Simulation summary

Formula, Space group, Case, Functional, Remark, a_iso(²⁷Al) [MHz], ²⁷Al anisotropic hyperfine constant b (A∥ = a + 2b) [MHz]
2H-aluminium nitride, -, "Tc_Al, charge -2, spin 2, about Cs symmetry, nucleus: Al with 4 N at 1.81 to 1.90 Å, 3.24 Å from the atom with the most spin", PBEsol on HSE06 geometries, the isotropic part lacks core polarization, 5.76, 0.53
alpha-aluminium oxide, "R-3c, No. 167", "C_O-Zr_Al, charge 0, spin 1/2, about C1 symmetry, nucleus: Al with 5 O at 1.83 to 2.07 Å and 1 C at 1.94 Å, 1.94 Å from the atom with the most spin", r2SCAN on HSE06 geometries, the isotropic part lacks core polarization, -31.4, 2.07